DFT results

tetragonal Ca<sub>4</sub>Mg(001) slab [I4/m, no. 87], 10.0 Å slab; HSE06; calculated VBM–CBM gap 0.00 eV
Ta2NbRu3 [P4/mmm], (110) surface, 4.3 Å film; PBEsol (remark: doubtful); N(E) within ~0.2 eV of E<sub>F</sub> 1.220 states/eV per atom
tetragonal CaCu<sub>6</sub>As<sub>2</sub> [P4/mmm, no. 123], neutral arsenic self-interstitial (As<sub>i</sub>), pure-element reservoirs, 36-atom supercell; optPBE-vdW (remark: doubtful: it includes the strain energy of another functional's geometry); formation energy E<sub>f</sub> 1.73 eV
ScPd6Sn2 [P-62m]; SevenNet-0 (machine-learned potential); E<sub>f</sub> -0.60 eV atom⁻¹
CaO, calcium-site iridium (Ir<sub>Ca</sub>), substitution level 1/16; r²SCAN; calculated largest energy gap near the Fermi level 1.550 eV; calculated energy separation between the highest filled and lowest empty states 1.550 eV [measured: undoped CaO (rocksalt, Fm-3m): band gap = 6.9 eV]
WCo<sub>3</sub>, (100)-oriented film, film thickness ca. 8 Å, {0001} surface in the underlying hexagonal setting; LDA; electron work function 5.13 eV
ordered In<sub>0.25</sub>Ga<sub>0.75</sub>Se, gallium-site germanium (Ge<sub>Ga</sub>) (site 3 of 3) in a sheet, substitution level 1/12; r²SCAN (remark: doubtful); electron work function 4.37 eV
cubic Mo<sub>3</sub>Pd<sub>2</sub>N [P4<sub>1</sub>32, no. 213], nitrogen-site oxygen (O<sub>N</sub>), substitution level 1/4; vdW-DF3-opt1; N(E) within ~0.4 eV of E<sub>F</sub> 0.539 states/eV per atom
tetragonal Hf<sub>4</sub>MoPd(101) slab [P4/mmm, no. 123], 9.4 Å slab; r²SCAN+SOC; N(E) within ~0.2 eV of E<sub>F</sub> 1.203 states/eV per atom
rhombohedral TiNi<sub>3</sub>Si<sub>8</sub> [R-3m, no. 166], silicon-site germanium (Ge<sub>Si</sub>) (site 1 of 4), 4.17% Ge substitution; PBEsol; N(E) within ~0.4 eV of E<sub>F</sub> 0.396 states/eV per atom
tetragonal FeGe<sub>2</sub> [I4/mcm, no. 140], iron-site zinc (Zn<sub>Fe</sub>), substitution level 1/8; r²SCAN; a 5.955 Å; c 4.949 Å; average distance from the dopant site to its 10 nearest neighbors 2.639 Å; relative change in mean atomic volume 1.895 %
hexagonal ZrO; r²SCAN-L (remark: doubtful: the average over energy may be far from the value at the Fermi level itself, and can even change the other way); N(E) within ~0.4 eV of E<sub>F</sub> 0.065 states/eV per atom